crystal & symmetry & case & theory & result \\
\hline
Y2AuSn & Amm2 & Au 4f core level, reference: gold, in space group 225 & r2SCAN & core-electron binding energy (CEBE) measured from the Fermi level 84.77 eV; XPS binding energy shift 0.77 eV; ΔBE (initial-state contribution) 0.82 eV; core-hole screening contribution to the binding energy shift -0.05 eV \\
Ni3PtSi4 & P21/m & Ni 2p core level, reference: NiAl, in space group 221 & r2SCAN & core-electron binding energy (CEBE) measured from the Fermi level 853.51 eV; XPS binding energy shift 0.71 eV; ΔBE (initial-state contribution) 0.72 eV; core-hole screening contribution to the binding energy shift -0.01 eV \\
Ti2Ge3Si & Pmma & inner-shell 3d electrons of Ge atoms, reference: germanium, in space group 227 & r2SCAN & core-electron binding energy (CEBE) measured from the Fermi level 29.18 eV; XPS binding energy shift -0.18 eV; ΔBE (initial-state contribution) 0.08 eV; core-hole screening contribution to the binding energy shift -0.27 eV \\
molybdenum aluminum carbide (Mo3Al2C) & P4132 & inner-shell 2p3/2 electrons of Al atoms & HSE06 & core-electron binding energy (CEBE) measured from the Fermi level 72.63 eV \\